First-principles data

amorphous InGaZnO4 (cooled at 3 K/ps), O atom (neighbours Ga at 1.85 Å (which has 4 O), Ga at 1.90 Å (3 O), In at 2.16 Å (5 O); 2.93 Å from the defect) at an O vacancy (charge 0; the missing O was bonded to 1 In, 1 Ga and 1 Zn; nearest metals Ga at 1.6 Å, Zn at 1.6 Å, In at 1.9 Å, Ga at 3.5 Å and Ga at 3.6 Å), 1 eV broadening, energy scale calibrated to ZnO's measured peak by r2SCAN with half a core hole (remark: not checked against measurements; a learned potential made the glass) -> O K-edge XAS peak cross-section (1st of 3 peaks) 1.12 Mb, absolute height of the 2nd of 3 peaks in the oxygen K-edge absorption spectrum 0.99 Mb, O K-edge XANES intensity at the top of peak 3 of 3 (as a cross section) 0.68 Mb
the reaction Si3H8* → SiH3SiHSiH3* + H* on Ni-terminated δ-Ni2Si(100) (axes b < a < c) precovered with 2.9 CH2CHCH2 per nm², 1.05 nm² cell by harmonic transition-state theory on r2SCAN+rVV10//rev-vdW-DF2 (remark: the same calculation in rev-vdW-DF2 missed its lab check on clean surfaces' barriers; the layer rearranges into a higher form than its reference, and a lower one may exist; an adsorbate has partly split; it may split as it lands) -> log₁₀ of the forward rate constant kf (s⁻¹) at 200 °C 11.5, log₁₀ of the forward rate constant kf (s⁻¹) at 300 °C 11.8, log₁₀ of the forward rate constant kf (s⁻¹) at 400 °C 12.0
amorphous oxide with a metal composition of In:Ga:Zn = 3:1:1, Zn atom (bonded to 4 O; 3.70 Å from the defect) at interstitial H (charge -1; as a hydroxyl; nearest metals Zn at 2.6 Å, In at 2.9 Å, In at 2.9 Å, Ga at 3.0 Å and In at 3.1 Å) by HSE06 on r2SCAN geometries (remark: such values missed their lab check; a learned potential made the glass; it may ionize in a larger cell; metals trap two of the electrons, and in HSE06 such forms are almost never as stable as charge +1) -> ⁶⁷Zn quadrupolar coupling constant C_Q 26.6 MHz
bare Al(111), ordered monolayer of the thiol C2H6S (R-SH → RS* + ½ H2, R = ethyl), 3.63 molecules per nm², 1 per cell by rev-vdW-DF2 (remark: this kind of calculation missed its lab check; such changes were mostly too negative; a thicker slab binds a little more weakly) -> work function shift ΔΦ on coating -0.86 eV
aqueous cleavage of the Sn-O bond of Sn(OH)3-OZn(OH)(H2O)2 (a cluster model of an oxide of In, Ga, Zn or Sn, such as IGZO or ITO) by oxalic acid, 1 M etchant, 3 more waters treated explicitly, bond from the metal to the incoming group forms first by ωB97M-V/SMD//B3LYP-D4 (remark: this method missed its lab check; the metal has fewer neighbors than in many solids, so may react far more easily than its film; the metal may hold too few waters; ωB97M-V's barriers on metals are below measured ones; forms with a further bridge, which can be much lower, were left out) -> ΔG‡ component at 25 °C from the electronic energy in vacuum 154.0 kJ mol⁻¹, implicit solvation contribution to the free energy barrier at 25 °C -64.9 kJ mol⁻¹, ΔZPVE term in ΔG‡ (25 °C) -6.7 kJ mol⁻¹, thermal correction to ΔH‡ at 25 °C (ZPE not included) -0.3 kJ mol⁻¹, -TΔS term in the Gibbs free energy barrier at 25 °C 0.3 kJ mol⁻¹
In2O3 (Ia-3), bixbyite-type structure, in shear on (011) along [100], other stresses relaxed by r2SCAN meta-GGA -> shear stress (true) at 1.4% applied shear strain 0.92 GPa, shear stress (true) at 3.5% applied shear strain 2.28 GPa, shear stress (true) at 7% applied shear strain 4.52 GPa, shear stress (true) at 10.5% applied shear strain 6.70 GPa, shear stress (true) at 14% applied shear strain 8.77 GPa, shear stress (true) at 17.5% applied shear strain 10.6 GPa
first intermediate in the aqueous cleavage of the Si-O bond of Si(OH)3-OH by H3PO4, 2 further explicit waters, etchant at 1 mol/L, associative path; at this point: adduct by B3LYP-D4/C-PCM -> length of the Si–O bond to the leaving group 1.692 Å
a-InGaO (In:Ga = 1:2), O atom (of a hydroxyl; neighbours In at 2.13 Å (which has 6 O), In at 2.19 Å (5 O), In at 2.30 Å (6 O); H at 1.000 Å; 1.0 Å from the defect) at interstitial H (charge +1; as a hydroxyl; nearest metals Ga at 2.5 Å, In at 2.6 Å, In at 2.6 Å, In at 2.9 Å and In at 2.9 Å), convolved with a 1 eV broadening function, energies calibrated on the observed peak of ZnO by LAK with a full core hole on r2SCAN geometries (remark: such values missed their lab check; a learned potential made the glass; includes a lasting rearrangement of the glass) -> onset energy of the oxygen K-edge NEXAFS spectrum at the 0.25 Mb level 533.21 eV, O K-edge XAS centroid (528–548 eV) 539.70 eV, oxygen K-edge absorption peak energy (1st of 3 peaks) 537.1 eV, energy of the 2nd of 3 maxima in the oxygen K-edge X-ray absorption spectrum 539.2 eV, E_peak (O K-edge absorption, peak 3 of 3) 544.3 eV
aqueous reaction with reactants H2O and SiF(OH)2(GeH3) and products SiF(OH)3 and GeH4, undissociated species, c = 1 mol/L, pure H2O as implicit solvent only by r2SCAN-D4/SMD//B3LYP-D4 (remark: checked against only a few measurements) -> Gibbs free energy of reaction at 25 °C -108.1 kJ mol⁻¹
Mg3CdTe4 (P-43m, cubic), magnesium-site gold, atomically ordered alloy by r2SCAN+rVV10 -> shortest Au–Te separation, defect charge 0 2.74 Å, magnitude of the Au displacement from its lattice site for defect charge 0 0.02 Å, shortest Au–Te separation, defect charge -1 2.76 Å, magnitude of the Au displacement from its lattice site for defect charge -1 0.03 Å
rock salt ZnS with Mg on 41.7% of the cation sites, stress-free, one quasi-random Zn28Mg20S48 cell by r2SCAN+rVV10 -> ECN of Zn 6.0, mean bond length of zinc atoms 2.537 Å, ECN of Mg 6.0, mean bond length of magnesium atoms 2.575 Å, ECN of S 6.0, mean bond length of sulfur atoms 2.552 Å
reaction Ir(MeCp)(cod)* → Ir(cyclo[CCH2CH2CHCHCH2CH2CH])(MeCp)* + H* on Ir(211) precovered with 5.5 H per nm², 1.82 nm² cell, cod: 1,5-cyclooctadiene by optB88-vdW//rev-vdW-DF2 (remark: the same calculation in rev-vdW-DF2 missed its lab check on clean surfaces' barriers; the barrier may be far too high, as the path may not begin at the reactant's lowest pose; it binds differently on the clean surface) -> ΔEa,app (covered − clean), with gas-phase reference states 1.65 eV
gaseous MnCp(CO)2(N2)⁻, in loosely held pieces, anion of: dicarbonyl(cyclopentadienyl)(dinitrogen)manganese by ωB97M-V//ωB97X-D3(BJ) -> spin multiplicity of the ground state 2
reaction Cu(P(CH3)3)(acac)* → Cu(acac)* + P(CH3)3* on Al-terminated θ-CuAl2(001) precovered with 15.9 Al per nm², 1.83 nm² cell, acac: acetylacetonate by optB88-vdW//rev-vdW-DF2 (remark: the same calculation in rev-vdW-DF2 missed its lab check on clean surfaces' barriers) -> ETS − E(gas-phase reactant) -2.59 eV
baddeleyite-type HfO2, vacancy-silicon pair (V_O–Si_Hf), on O bonded to 3 Hf at 2.08 Å on average, magnetization 0 μB per cell at charge -2 and 1 μB per cell at charge -3, not the lowest-energy form at charge -3 by HSE06 hybrid DFT (remark: it has rearranged away from the named sites; one charge is never the lowest (negative U); the host also self-traps holes; such values missed their lab check) -> luminescence band width at 0 K for capture of a hole by the defect with charge -3 0.46 eV
beta-Ga2O3, tin-carbon pair (Sn_Ga–C_O), 0 charge state, total spin 1/2, 6-fold coordinated Ga site (mean Ga–O distance 2.00 Å) and 3-fold coordinated O site (mean O–Ga distance 1.87 Å), approximate point group Cs by PBEsol on HSE06 geometries (remark: this charge is never the stable one) -> total carbon spin population 0.77 electrons, total gallium spin population 0.03 electrons, total oxygen spin population 0.20 electrons, total tin spin population 0.01 electrons
Rh(100): BH2OC(CF3)(CHC(CF3)(O))* -> BHOC(CF3)(CHC(CF3)(O))* + H* by optB88-vdW//rev-vdW-DF2 (remark: the same calculation in rev-vdW-DF2 missed its lab check) -> ETS − E(gas-phase reactant) -2.52 eV
a-InZnO (In:Zn = 2:1), Zn atom (bonded to 4 O; 3.78 Å from the defect) (the higher in shift of 2 such) at an O vacancy (charge +2; the missing O was bonded to 3 In; nearest metals In at 2.0 Å, In at 2.3 Å, Zn at 3.3 Å, In at 3.3 Å and In at 3.6 Å) by r2SCAN meta-GGA (remark: not checked against measurements; a learned potential made the glass; the structure isn't a minimum in HSE06; includes a lasting rearrangement of the glass; without the cell's charged background, about 0.2 eV higher per unit of positive charge; with the core hole its sign may differ) -> initial-state zinc 1s core-electron binding energy minus its mean value in the film without defects 0.26 eV, initial-state Zn 1s core-level binding energy shift relative to the same atom in the defect-free structure -0.01 eV
hafnon (HfSiO4), silicon-on-hafnium antisite defect, M_tot = 1 μ_B at q = +1, M_tot = 0 μ_B at q = 0 by HSE06 hybrid DFT (remark: the same atoms are lower as another defect; such barriers missed their lab check, and real ones can be far lower) -> classical hole capture barrier at charge 0 from the configuration coordinate diagram 0.02 eV, Marcus activation energy for hole capture by the defect in charge state 0 0.04 eV
fluorine substituting for oxygen in amorphous indium gallium zinc oxide (In:Ga:Zn = 5:1:6), O position, pre-defect bond distances (Å): 1.99 (Zn), 2.05 (In), 2.12 (Zn), 2.31 (In) by HSE06 (relaxed in HSE06) (remark: a learned potential made the glass; not checked against measurements; one site in one model) -> Fermi level, counted upwards from the conduction band minimum, at which the ion takes two electrons and parts into a neutral O vacancy and a distant ion (charge +1) 0.68 eV
a-GaZnO (Ga:Zn = 1:2), Ga atom (bonded to 4 O; 2.46 Å from the defect) at interstitial H (charge +1; as a hydroxyl; nearest metals Zn at 2.3 Å, Zn at 2.4 Å, Ga at 2.5 Å, Zn at 2.5 Å and Zn at 2.5 Å) by r2SCAN meta-GGA (remark: not checked against measurements; a learned potential made the glass; without the cell's charged background, about 0.2 eV higher per unit of positive charge; with the core hole its sign may differ) -> initial-state gallium 1s core-electron binding energy minus its mean value in the film without defects -0.08 eV, initial-state Ga 1s core-level binding energy shift relative to the same atom in the defect-free structure 0.24 eV
wurtzite AlN (P6_3mc, hexagonal), scandium-oxygen pair (Sc_Al–O_N), charge 0, spin 1/2, about C1 symmetry, nucleus: N with 4 Al at 1.87 to 1.90 Å, 3.6 Å from the atom with the most spin by PBEsol on HSE06 geometries -> ¹⁴N Fermi contact hyperfine constant 30.1 MHz, ¹⁴N dipolar HFCC A_dip (A∥ = A_iso + 2A_dip) 1.42 MHz, CQ(¹⁴N) -0.24 MHz, Voronoi spin population of the atom 0.049 electrons
a-GaZnO (Ga:Zn = 2:1), Ga atom (bonded to 4 O at 1.81 to 1.91 Å) (the higher in coupling of 2 such), pristine structure from quench run 7 by r2SCAN with semicore states (remark: such values missed their lab check; a learned potential made the glass) -> ⁷¹Ga quadrupole coupling constant (C_Q) 16.7 MHz
alpha-Al2O3 (R-3c, rhombohedral), hafnium-gallium pair (Hf_Al–Ga_Al), charge 0, spin 1/2, about C3 symmetry, nucleus: Al with 6 O at 1.80 to 2.00 Å, 3.79 Å from the atom with the most spin, mean of 3 alike by PBEsol on HSE06 geometries (remark: this charge is never the stable one) -> ²⁷Al quadrupolar coupling constant -4.78 MHz, Voronoi spin population of the atom 0.004 electrons
wurtzite GaN, tungsten interstitial defect, charge 0, atom: N with 4 Ga at 1.95 to 1.96 Å, 4.2 Å from the defect by HSE06 ΔSCF on r2SCAN geometries (remark: such values missed their lab check; metastable, as the same atoms form a lower defect) -> ΔBE(N 1s) vs. defect-free bulk 0.15 eV
(0001)-oriented wurtzite AlN between short-circuited (110)-oriented RhAl electrodes, 8 cation planes thick, CsCl-type RhAl strained to fit the film, abrupt single-domain model, polarized from bottom to top, with one N vacancy in the outermost layer at the bottom interface, one per 83 Å², neutral cell, planes counted from the interface that the polarization points away from by r2SCAN+rVV10 (remark: not checked against measurements; the electrode is strained by up to 6.4%; an electrode reconstructed) -> band shift due to the defect at cation plane 7, relative to EF 0.00 eV, band shift due to the defect at cation plane 8, relative to EF 0.01 eV
Si (Fd-3m, cubic), ordered alloy formed by replacing 1 out of every 16 Si atoms with S, charge-neutral Si15S cell with R3m symmetry, under [111] uniaxial tensile stress, remaining stresses zero by r2SCAN meta-GGA (remark: the cell distorts with no load, and only one orientation of that was followed; a metastable form, as the cell has a lower one with no load) -> interatomic distance for the most elongated Si–Si neighbor pair under 0% tensile strain 2.364 Å, interatomic distance for the most elongated Si–Si neighbor pair under 1% tensile strain 2.379 Å, interatomic distance for the most elongated Si–Si neighbor pair under 2.5% tensile strain 2.402 Å, interatomic distance for the most elongated Si–Si neighbor pair under 5% tensile strain 2.446 Å, interatomic distance for the most elongated Si–Si neighbor pair under 7.5% tensile strain 2.494 Å, interatomic distance for the most elongated Si–Si neighbor pair under 10% tensile strain 2.552 Å
(100) face of bare copper, ordered monolayer of the carboxylic acid C7H5F9O2 (R-COOH → RCOO* + ½ H2, R = 1H,1H,2H,2H-perfluorohexyl), molecules packed at 2.63 per nm², 1 to a cell by rev-vdW-DF2 -> number of gauche dihedrals in the tail chains 0 per cell, mean count of surface attachment bonds 3 per molecule, average adsorbate–substrate bond length d(O–Cu) 2.09 Å
alpha-quartz SiO2 (P3221), Hf on Si's site next to interstitial F, net spin 1 μB at charge 0 and 0 μB at charge -1, in a metastable form at charge -1 by HISS (remark: from an extrapolated curve; such barriers missed their lab check, and real ones can be far lower) -> classical hole capture barrier at charge -1 from the configuration coordinate diagram 0.14 eV
rock-salt CaO with 2 Ba for Ca in 16 formula units, one quasi-random cell, stress-free, space group Fmmm, pseudocubic axes a ≤ b ≤ c, single domain at 0 K and fixed strain by DFT-LDA (remark: the same calculation in r2SCAN+rVV10 missed its lab check) -> mean static relative permittivity 25.0, static dielectric constant along a 23.2, static permittivity in the b direction 23.2, εc(0) 28.5
Al substitution for Ru at the coincidence-lattice interface between RuAl(110) and O-terminated α-quartz SiO2(0001), Ru-site antisite 2.5 Å from the interface, one per 1.26 nm², 10:6 cell match, 0° rotation, SiO2 strain 1.1% and -1% by r2SCAN meta-GGA (remark: not checked against measurements; an idealized interface, with no sites tried inside the SiO2; the partner has distorted; the host has moments that may be an artifact; the interface was relaxed in a higher electronic state) -> energy of the segregated solute minus that of the solute on a substitutional site in bulk RuAl -2.01 eV
zinc blende GaN with Mg on 8.33% of the cation sites and Ge on 8.33% of the cation sites, stress-free, one quasi-random Ga40Mg4Ge4N48 cell by r2SCAN meta-GGA (remark: not checked against measurements) -> unit-cell parameter a 4.509 Å